Q: What does B2GP-PLYP-D3(BJ)//ωB97X-D3(BJ) give for the electron-attachment-induced fragmentation of vapor-phase CClI into CCl⁻ and neutral I (remark: not checked against measurements)?
A: The thermodynamic energy threshold E$_{thr}$ at 0 K is 0.70 eV.

Q: What does B2GP-PLYP-D3(BJ)//ωB97X-D3(BJ) give for the gas-phase ion-pair formation e⁻ + GeHFCl → GeHCl⁺ + F⁻ + e⁻ (remark: not checked against measurements)?
A: The thermodynamic energy threshold E$_{thr}$ at 0 K is 9.79 eV.

Q: What does CCSD(T)//ωB97X-D3(BJ) give for the gas-phase dissociative ionization e⁻ + HfCpF → HfF⁺ + Cp + 2 e⁻ (remark: not checked against measurements)?
A: The thermodynamic energy threshold E$_{thr}$ at 0 K is 11.44 eV.

Q: What does CCSD(T)//ωB97X-D3(BJ) give for the gas-phase dissociative electron attachment e⁻ + SnMe(OH)3 → SnMe(OH)2 + OH⁻ (remark: not checked against measurements)?
A: The thermodynamic energy threshold E$_{thr}$ at 0 K is 2.25 eV.

Task: estimate the CCSD(T)//ωB97X-D3(BJ) result for the electron-attachment-induced fragmentation of vapor-phase BiOCl into BiO⁻ and neutral Cl (remark: not checked against measurements).
Answer: thermodynamic energy threshold E$_{thr}$ at 0 K 1.65 eV

Task: estimate the ωB97M-V//ωB97X-D3(BJ) result for the gas-phase dissociative electron attachment e⁻ + Si(OH)2(OMe) → Si(OH)2 + OCH3⁻ (remark: not checked against measurements).
Answer: thermodynamic energy threshold E$_{thr}$ at 0 K 1.16 eV

Q: What does r2SCAN-D4//ωB97X-D3(BJ) give for the electron-induced dipolar dissociation of gaseous AsFCl into F⁻ and AsCl⁺ (remark: not checked against measurements)?
A: The thermodynamic energy threshold E$_{thr}$ at 0 K is 10.16 eV.

Q: What does ωB97M-V//ωB97X-D3(BJ) give for the gas-phase ion-pair formation e⁻ + SnH2Ph → SnH2⁺ (as loosely held pieces) + Ph⁻ + e⁻ (remark: not checked against measurements)?
A: The thermodynamic energy threshold E$_{thr}$ at 0 K is 8.76 eV.

Q: What does B2GP-PLYP-D3(BJ)//ωB97X-D3(BJ) give for the gas-phase dissociative ionization e⁻ + Te(NHMe)2 → Te(NHMe)⁺ + NHMe + 2 e⁻ (remark: not checked against measurements; a ground state's spin is unsure)?
A: The thermodynamic energy threshold E$_{thr}$ at 0 K is 9.72 eV.

Task: estimate the PBE0-D3(BJ)//ωB97X-D3(BJ) result for the gas-phase electron-impact dissociative ionization ZrCl(NH$_{2}$)$_{2}$ + e⁻ → Cl⁺ + Zr(NH$_{2}$)$_{2}$ + 2e⁻ (remark: not checked against measurements; a ground state's spin is unsure).
Answer: thermodynamic energy threshold E$_{thr}$ at 0 K 18.45 eV

Task: estimate the PBE0-D3(BJ)//ωB97X-D3(BJ) result for the gas-phase dissociative electron attachment e⁻ + Te(SiMe3) → Te⁻ + SiMe3 (remark: not checked against measurements).
Answer: thermodynamic energy threshold E$_{thr}$ at 0 K 1.01 eV

Task: estimate the B2GP-PLYP-D3(BJ)//ωB97X-D3(BJ) result for the gas-phase dissociative electron attachment e⁻ + CoCp(NH3) → Co(NH3)⁻ (as loosely held pieces) + Cp (remark: not checked against measurements).
Answer: thermodynamic energy threshold E$_{thr}$ at 0 K 3.30 eV